formula	symmetry	system	theory	remark	result
amorphous SiO2/amorphous InGaZnO4 heterostructure	-	mean line of the regular O atoms inside the amorphous InGaZnO4 in a stack	PBEsol ΔSCF on HSE06 geometries	one small model of the interface	binding energy (BE) of oxygen 1s electrons referred to the top of the valence band of amorphous InGaZnO4, calibrated using one measured line 529.04 eV
amorphous 1:1:4 indium-gallium-zinc oxide	-	H atom (of a hydroxyl; nearest O at 1.009 and 1.59 Å; its O has Zn at 2.02 Å (which has 4 O), In at 2.10 Å (4 O), Zn at 2.34 Å (5 O)) at interstitial H (charge -1; as a hydroxyl; nearest metals In at 2.5 Å, Zn at 2.7 Å, Zn at 2.7 Å, Zn at 2.7 Å and Zn at 2.7 Å)	r2SCAN	such values missed their lab check, which had only other elements; a learned potential made the glass; metals trap two of the electrons, and in HSE06 such forms are almost never as stable as charge +1; includes a lasting rearrangement of the glass	C_Q(²H) 0.174 MHz; ηQ 0.09
SiH3(NEt2) adsorbed on a free monolayer of MoS2	-	undissociated, 0.72 molecules/nm²	rev-vdW-DF2//r2SCAN+rVV10	not checked against measurements	adsorbate binding energy Eb (more negative = stronger binding) -0.50 eV
wurtzite AlN with In on 8.33% of the cation sites and La on 8.33% of the cation sites	-	stress-free, one quasi-random Al40In4La4N48 cell, single domain	LDA	the same calculation in r2SCAN+rVV10 missed its lab check	piezoelectric tensor component d33 7.4 pm/V; piezoelectric tensor component d31 -3.2 pm/V; piezoelectric tensor component d15 -6.3 pm/V; effective d33,f of a film clamped by its substrate, along c 5.09 pm/V
the reaction SiH(CH3)3* → SiH(CH3)2* + CH3* on Mo(110)	-	-	harmonic transition-state theory on RPBE//rev-vdW-DF2	it probably has a faster way to split; the reactant is unbound in this method, so this means little	lg(k_fwd/s⁻¹) at 200 °C -0.9; lg(k_fwd/s⁻¹) at 300 °C 1.2; lg(k_fwd/s⁻¹) at 400 °C 2.6
hexagonal close-packed Ru	-	Re_Ru	PBEsol	this method missed its lab check	P_min, lowest principal value of the elastic dipole tensor Pij (P > 0 for expansion) 2.4 eV; middle principal value of the elastic dipole tensor Pij (positive = expands the crystal) 2.4 eV; largest principal value of the elastic dipole tensor (positive for lattice expansion) 2.8 eV
CuSnZr	Pnma, orthorhombic	r2SCAN-optimized geometry with lattice parameters b < a < c	r2SCAN + spin-orbit coupling	-	specific Sharvin conductance, (001) plane 0.268 ×10¹⁵ S/m²; specific Sharvin conductance, (100) plane 0.420 ×10¹⁵ S/m²; specific Sharvin conductance, (010) plane 0.294 ×10¹⁵ S/m²; specific Sharvin conductance, (110) plane 0.345 ×10¹⁵ S/m²; specific Sharvin conductance, (101) plane 0.393 ×10¹⁵ S/m²; specific Sharvin conductance, (011) plane 0.292 ×10¹⁵ S/m²
low-cristobalite SiO2(101) (single-silanol coverage: 4.9 nm⁻²)	-	band of the bend of OH bonded to Si (mixed with the Si-O stretch of OH bonded to Si; the lower in wavenumber of 2 such; 3 modes per cell) at the reacting site before the step O-H* + Si(nPr)Cl3 → O-Si(nPr)Cl2* + HCl, slab model with a cell area of 1.6 nm²	rev-vdW-DF2	not checked against measurements	IIR per cell (E ⊥ surface) 190 km/mol
gaseous SnCl4(PMe3)	-	-	PBE0-D3(BJ)	-	dipole moment 8.48 D; highest occupied molecular orbital eigenvalue, ε_HOMO -7.89 eV; theoretical HOMO-LUMO energy gap 5.49 eV; zero-point vibrational energy 313.5 kJ mol⁻¹; standard molar entropy at 298 K 521 J/(mol K); harmonic frequency of the mode with the highest IR intensity 975 1/cm
V	Im-3m, cubic	coherent twin boundary on (112), with lateral offset from the ideal structure, compressive in-plane strain of 2% along both axes	RPBE on r2SCAN geometries	not checked against measurements	planar fault energy 235 mJ/m²
otherwise Cl-passivated Si(001)-(2 × 1) surface	-	reaction GeH3Cl(g) → GeH3* + Cl* (dissociative adsorption) at the two atoms of one dimer (bare Si and bare Si), computational cell spanning 2.36 nm^2	transition-state theory on HSE06-D3(BJ)//r2SCAN+rVV10 with a ωB97M-V cluster correction	r2SCAN+rVV10 missed its lab check on barriers	common logarithm of the rate coefficient in s⁻¹ for reaction from the adsorbed state at T = 400 °C 10.7; common logarithm of the rate coefficient in s⁻¹ for reaction from the adsorbed state at T = 600 °C 11.1; common logarithm of the rate coefficient in s⁻¹ for reaction from the adsorbed state at T = 800 °C 11.4; common logarithm of the rate coefficient in s⁻¹ for reaction from the adsorbed state at T = 1000 °C 11.6
amorphous In-Ga-Zn oxide (In:Ga:Zn = 1:4:1)	-	Ga atom (bonded to 4 O; to 5 O without the defect; 2.22 Å from the defect) at an O vacancy (charge +2; the missing O was bonded to 2 In and 1 Ga; nearest metals Ga at 2.2 Å, In at 2.5 Å, In at 2.6 Å, Ga at 3.1 Å and In at 3.4 Å)	HSE06 on r2SCAN geometries	such values missed their lab check; a learned potential made the glass	gallium-71 quadrupolar coupling C_Q -7.9 MHz
bare (111) facet of bixbyite-structured Y2O3	-	reaction Y* + 3 HCl(g) + pyridine(g) → Y vacancy holding 3 H + YCl3(py)(g) (py = pyridine) at a top Y atom (originally bonded to 5 O), in-plane supercell area: 1.94 nm2	HSE06-D3(BJ)//r2SCAN+rVV10	not checked against measurements	ΔE_overall per atom removed -1.84 eV
GeO2 (amorphous)	-	reaction Ge-O + H2 → Ge-H + H-O of one molecule with one Ge-O bond, single typical site: bond length 1.74 Å, Ge under attack with 4 O neighbors, departing O with 2 Ge neighbors and a bond angle of 126°	r2SCAN+rVV10	a learned potential made the glass	zero-point energy correction to the pre-reaction complex energy (relative to the free gas and the empty glass) 0.07 eV
Mo on B's site in free-standing monolayer h-BN	-	-	HSE06	depends on the cell's size; not checked against measurements	energy to form the neutral defect with chemical potentials fixed at those of bcc Mo and α-B 6.60 eV
Zr substituting for Hf at the 180° domain wall on (010) in ferroelectric orthorhombic (Pca2_1) HfO2	-	opposite tetragonal-mode signs in the two domains, no polar-layer offset (locally Pbca), q = 0, defect at nonpolar parent coordinates (0, 0, 0), 53 Å² of DW per defect, DW motion with O crossing the cation plane	r2SCAN+rVV10	not checked against measurements	Ea for the wall step through the defect, easier direction 0.826 eV; migration barrier for the domain-wall step through the defect, harder direction 0.833 eV; largest overall uphill energy for the domain wall to get past the defect, easier of the two directions 0.833 eV; overall activation energy for the domain wall to cross the defect, harder direction 0.835 eV; domain-wall propagation barrier in the absence of the defect, at equal wall area 0.826 eV
a single Ir adatom on bare NiAl(110)	-	-	rev-vdW-DF2	the same calculation in r2SCAN+rVV10 missed its lab check on metal adatoms	adatom binding energy relative to the free atom (negative = bound) -5.950 eV
CSb3Zr5	P63/mcm, hexagonal	DFT-r2SCAN optimised crystal structure	PBEsol + Boltzmann transport with a constant relaxation time	the same calculation in r2SCAN missed its lab check on Hall coefficients for a constant mean free path	initial slope dρ_H/dB of the ordinary Hall resistivity for B ∥ a at 295 K (negative if electron-like) 0.289 ×10⁻¹⁰ m³/C; weak-field ordinary Hall constant at 295 K for a c-axis field (positive if hole-like) -11.1 ×10⁻¹⁰ m³/C; ordinary Hall effect (OHE) coefficient averaged over orientations at 295 K (weak field, negative for electrons) -3.49 ×10⁻¹⁰ m³/C
vacuum-separated Hf0.5Zr0.5O2 (011) slab containing 8 cation planes and constructed from the non-centrosymmetric orthorhombic structure (space group Pca2_1)	-	polar c axis, layer-by-layer Hf/Zr ordering, 4 adsorbed H2O per face per 37 Å² surface unit cell	r2SCAN+rVV10	not checked against measurements	ratio of mid-film to bulk polar displacement along the bulk polar direction 67 %; in-plane polar displacement of cations relative to anions at the film centre (magnitude) 0.202 Å; relative cation–anion displacement at the centre of the film (positive for cations shifted towards the positive surface) 0.071 Å
isolated Cu adatom on Cu(111) carrying one Cl atom per four surface atoms	-	-	PBEsol	not checked against measurements; the added element's arrangement is assumed	ΔE_hop, easy direction 0.253 eV
dissociative electron attachment to gas-phase SbHBr yielding SbBr⁻ + H	-	-	PBE0-D3(BJ)//ωB97X-D3(BJ)	not checked against measurements	0 K thermochemical limit for the reaction 0.89 eV
reaction Co(CO)* → Co* + CO* on Si-terminated CoSi2(111) precovered with 2.7 Co per nm²	-	periodic surface cell of 1.12 square nanometres	rev-vdW-DF2	this method missed its lab check on clean surfaces' barriers; only an estimate, as no saddle converged	activation barrier relative to the adsorbed reactant 0.97 eV; transition-state energy relative to that on the clean surface, both referenced to the gas phase -0.42 eV
gaseous SiF2	-	name: silicon difluoride	ωB97M-V//ωB97X-D3(BJ)	-	energy change of the cation on relaxation from the neutral geometry -0.41 eV; change in anion energy upon geometry optimization from the neutral structure -0.13 eV
AlN(10-10), with one NH2 on each top Al and one H on each top N	-	reaction N-H* + SiMe3(NMe2) → N-SiMe3* + HNMe2 (first ligand exchange), 0.93 nm² cell	r2SCAN+rVV10	-	Si–N distance for the bond formed in the reaction, in the product 1.73 Å